Simulation summary

Task: estimate the RPBE result for Ru-doped Σ9 (114)[11̄0] symmetric tilt grain boundary in bcc W (A = 0.85 nm² per solute) (remark: the same calculation in r2SCAN missed its lab check).
Answer: segregation energy at the preferred site with respect to the substitutional position in bulk W (negative = exothermic) -1.37 eV